H-decorated •Ge≡Ge_3 center in the near-interface region of an Al2O3/Ge(001) stack, 0.5 Å into the Ge from interface 2, the lower (001) face of Ge against Al2O3 by HSE06 (remark: one site in one model; shallow levels aren't counted; a lower structure may be missing) -> stable charge across the gap of Ge 0.00 e
a Ge dangling bond (backed by three Ge) with added F near the interface of SiO2 on Ge(001), 0.7 Å into the Ge from interface 1 by HSE06 (remark: one site in one model; shallow levels aren't counted; a lower structure may be missing) -> stable charge across the gap of Ge 0.00 e
O dangling bond (backed by one Ge) near the interface of GeO2 on Ge(001), 5.0 Å into the amorphous GeO2 from interface 2 by HSE06 (remark: one site in one model; shallow levels aren't counted) -> stable charge across the gap of Ge -1 e